Crystal & Case & Theory & Remark & Result \\
\hline
unsupported 4-cation-layer (001) slab cleaved from ferroelectric o-Hf0.5Zr0.5O2 (Pca21) & polar axis c, Hf and Zr in alternate planes, 1×2 cell, with 1 × (O²⁻ added on the positive face and O²⁻ taken off on the negative face) per 53 Å² cell & r2SCAN+rVV10 & the same calculation in HSE06 missed its lab check; it may have no barrier to the lower form; only metastable; the k-mesh can miss a band edge & depth of the bulk valence band maximum below the vacuum level of the positive polar face 8.43 eV; ionisation potential from the bulk valence band maximum at the negatively polarised face 7.70 eV \\
slab model of the antipolar orthorhombic Pbca HfO2 (100) surface (free-standing, 6 cation layers) & indexed on a 10.0 × 5.2 × 5.0 Å cell, in-plane lattice relaxed, with areas as cut, bare & one-shot HSE06 on r2SCAN+rVV10 orbitals and geometries & this method missed its lab check; the k-mesh can miss a band edge & ionisation energy I from bulk Ev (mean of top and bottom faces) 8.83 eV \\
slab model of the antipolar orthorhombic Pbca ZrO2 (100) surface (free-standing, 12 cation layers) & indexed on a 10.1 × 5.3 × 5.1 Å cell, bare & r2SCAN+rVV10 & the same calculation in HSE06 missed its lab check; the k-mesh can miss a band edge & ionisation energy I from bulk Ev (mean of top and bottom faces) 7.71 eV \\